{"compound": "Ta2NbGe3Si3", "space_group": "C2, no. 5", "system": "(001) surface plane, film thickness 13.4 Å", "method": "PBE", "specific surface energy [J/m2]": 2.03}
{"compound": "FeNi3O4", "space_group": "Pm-3m, no. 221", "method": "PBE", "remark": "not the ground state", "net spin moment [μB per atom]": 1.24}
{"compound": "Al3SbP2", "space_group": "Cc, no. 9", "system": "neutral vacant P site (VP) (site 2 of 2), 36-atom simulation cell", "method": "HSEsol", "calculated largest gap near EF [eV]": 0.648, "calculated gap between the highest occupied and lowest unoccupied levels [eV]": 0.000}
{"compound": "SrCa", "space_group": "Pmma, no. 51", "method": "PBEsol", "density [g/cc]": 2.292, "average nearest-neighbor distance [Å]": 3.969, "mean nearest-neighbour (NN) distance of strontium for a coordination number of 12 [Å]": 4.034, "mean nearest-neighbour (NN) distance of calcium for a coordination number of 12 [Å]": 4.025}
{"compound": "MnP-type NiSi", "system": "(001) surface plane, film thickness 11.1 Å", "method": "MACE-MPA-0 (machine-learned potential)", "specific surface energy [J/m2]": 1.89}
{"compound": "SnO", "system": "In-on-Sn substitution (InSn) in a sheet, 25% In doping", "method": "PBEsol", "out-of-plane distance between the outermost atoms [Å]": 2.317, "mean distance between the dopant and its 4 nearest neighbours [Å]": 2.209, "areal strain based on area per atom [%]": 2.459}
{"compound": "YNbO4", "space_group": "P2/c, no. 13", "system": "(001) surface plane, film thickness 10.5 Å", "method": "PBEsol", "specific surface energy [J/m2]": 1.02}
{"compound": "HfS3", "space_group": "P21/m, no. 11", "method": "PBE+D3(BJ)", "average volume per atom [Å³ per atom]": 19.8}
{"compound": "SbTaS4", "system": "2D form", "method": "PBE", "vacuum work function [eV]": 5.49}
{"compound": "NaBiTe2", "space_group": "R-3m, no. 166", "system": "(11-20) surface plane, film thickness 9.0 Å", "method": "HSE06@PBE", "electron affinity χ [eV]": 3.51}
{"compound": "TaNbRu2", "space_group": "P4/mmm", "system": "(110) surface, 6.4 Å film", "method": "r2SCAN", "average DOS within approximately ±0.2 eV of the Fermi level [states/eV per atom]": 0.732}
{"compound": "MoSiC2", "space_group": "P63mc, no. 186", "system": "N-on-C substitution (NC) (next to 1 Mo and 3 Si), 25% N doping", "method": "TPSS", "average DOS within approximately ±0.4 eV of the Fermi level [states/eV per atom]": 0.496}
{"compound": "InAlB2Sb4", "space_group": "Cm, no. 8", "method": "PBEsol", "lattice parameter a [Å]": 14.01, "b-axis lattice constant [Å]": 4.036, "lattice constant c [Å]": 7.027, "density [g/cc]": 5.513, "average nearest-neighbor distance [Å]": 2.404, "∠(a, c) of the conventional cell [°]": 99.61}
{"compound": "VSnS4", "space_group": "C2/m", "system": "sheet, 1 layer", "method": "PBE+D3(BJ)", "average nearest-neighbor distance [Å]": 2.415, "out-of-plane distance between the outermost atoms [Å]": 2.893, "lattice parameter a [Å]": 3.432, "b-axis lattice constant [Å]": 6.228}
{"compound": "Ta2NbSe2Te4", "space_group": "Cm, no. 8", "system": "neutral Se-on-Ta antisite defect (SeTa) (6-fold site), 27-atom supercell, referenced to the pure elements", "method": "optB88-vdW", "remark": "doubtful: it includes the strain energy of another functional's geometry", "defect formation enthalpy ΔHf [eV]": 2.58}
{"compound": "Hf3ZrO8", "space_group": "Pmm2, no. 25", "system": "neutral vacant O site (VO) (site 3 of 6), 24-atom supercell, referenced to the pure elements", "method": "PBEsol", "remark": "doubtful", "defect formation enthalpy ΔHf [eV]": 6.26}